DFT results

Formula; Space group; Method; Remark; Magnetic moment [μB/atom]
Cs2Hg3Te2O10; C2/m; DFT (r2SCAN); -; 0.00
RhEuC2; Amm2; DFT (r2SCAN); the magnetic order is undecided; 0.00
Fe4ZnN5; I-4; DFT (r2SCAN); -; 0.00
MnCu2SiSe4; I-42m; r2SCAN+rVV10; -; 0.00
lithium hexafluoroplumbate(IV); P-31m; HSEsol; -; 0.00
NbTiO4; C2/m; r2SCAN+D4; -; 0.00
lithium hexafluoroarsenate(V); R-3; DFT (r2SCAN); -; 0.00
TlBi2Cl7; P-1; HSEsol; -; 0.00
CrTlCs2Cl6; Fm-3m; r2SCAN+U+rVV10; -; 0.00
MoAlI2Br4; Pmc21; r2SCAN+U+rVV10; -; 0.00
alpha-dysprosium sesquisulfide; -; DFT-PBE; 4f moments left out; 0.00
TiBa2Ge2; Ibam; DFT (r2SCAN); -; 0.00